Within DD-PBE0 on HSE06 geometries, the Li_Ga-In_Ga complex in GaN (charge 0, spin 1, about C1 symmetry, nucleus: Ga with 4 N at 1.92 to 1.95 Å, 1.95 Å from the atom with the most spin) is found to have an e²qQ/h for ⁶⁹Ga of 12.8 MHz and a site spin magnetisation (Voronoi-cell integration) of -0.005 electrons.